Simulation summary

MS2 gives Ba2Mg2Au2SiGe3 (C2) (remark: doubtful: it includes the strain energy of another functional's geometry) a ΔH_mix relative to BaMgAuSi2 (I-4m2) and BaMgAuGe2 (I-4m2) of 3.141 meV atom⁻¹.